Formula; Space group; System; Method; Work function [eV]
Sr2Zn2GeSn; P-6m2; (11-20) surface, 6.7 Å film; r²SCAN+rVV10; 3.84